crystal; symmetry; system; method; result
Ta2Al3; Cmcm; -; PET-MAD-S 1.6 (machine-learned potential); volume 16.1 A^3/atom
Cs2InCrCl6; Fm-3m; at the lattice parameters of Cs2InCrBr6; r2SCAN50; maximum atom-resolved spin moment 3.055 Bohr magnetons
Sc4SiS4; Cc; at the lattice parameters of In4SiS4; DFT-r2SCAN; "mean distance to the closest neighbouring atom 2.445 Å; average Sc-site bond length (first coordination sphere) 2.879 Å"
Ti2N2Te; P-3m1; -; r2SCAN+D3(BJ); volume 14.1 A^3/atom